Simulation summary

r²SCAN+rVV10 predicts that B14Se5(111) (space group Cm, no. 8) has a surface energy σ of 1.29 J/m^2. r2SCAN meta-GGA predicts that SrY3HfN5 (space group C2/m, no. 12) has a D_calc of 6.89 g/cm3, a decomposition energy ΔEd (compound minus competing phases) of 28 meV atom⁻¹ and an E_coh per atom of 6.24 eV per atom. r2SCAN meta-GGA predicts that CuSc2O4 (space group P21/c) has a decomposition energy ΔEd (compound minus competing phases) of 52 meV atom⁻¹. r²SCAN+U gives Co2GaF7 (space group C222_1, no. 20) a V/N of 11.4 Å³/atom. r²SCAN+rVV10 predicts that NiTeSe5 (space group P1, no. 1) has an E_form of -0.11 eV per atom. r²SCAN+rVV10 gives As9F (space group P3, no. 143) a D_calc of 3.17 g/cm3, a decomposition energy ΔEd (compound minus competing phases) of 85 meV atom⁻¹ and an E_coh per atom of 3.06 eV per atom. r2SCAN meta-GGA gives Ba2ReO4(001) (space group I4/mmm, no. 139) an ionization energy of 1.31 eV. r²SCAN+rVV10 gives PtMoO5 (space group P2_1/c, no. 14) a computed band gap of 0.00 eV.